Simulation summary

According to vdW-DF-cx, Al₂S₂Se (Cc) (remark: doubtful: it includes the strain energy of another functional's geometry) has an enthalpy of mixing ΔH_mix from the Imm2 end members Al₂S₃ and Al₂Se₃ of 5.552 meV atom⁻¹.